DFT results

KSbS₂ (R-3m) was studied in TPSS, where its average volume per atom equals 26.5 Å^3/atom.
MoSiC₂ (P6₃mc) (+2% uniaxial strain along [0001]) was studied in PET-OMat-S (machine-learned potential), where its average volume per atom equals 11.7 Å^3/atom.
CaMn2SbBi (P3m1) (+1.6% uniaxial strain along [11-20]) was studied in PET-OMat-S (machine-learned potential), where its average volume per atom equals 27.5 Å^3/atom.
Within SevenNet-l3i5 (machine-learned potential), Hf₄PtMg (C2/m) is found to have an average volume per atom of 20.6 Å^3/atom.